Computed values

At the HSE06-D3(BJ)//r2SCAN+rVV10 level, the reaction Zr(tfac)* + F* + Htfac(g) → Zr(tfac)2* + HF(g) (tfac = trifluoroacetylacetonate) at a top Zr atom (originally bonded to 6 F; already out on the surface, 6.4 Å from its lattice site) on fluorinated monoclinic ZrO2(-111), with 18.0 F per nm² (in a rebuilt form of the surface, 1.33 nm² cell) (remark: not checked against measurements; crowded by its periodic images; the surface has many rebuilt forms, and lower ones may exist; the surface is metastable, as it has a lower form) shows a ΔE_uptake of the ligand of -0.59 eV.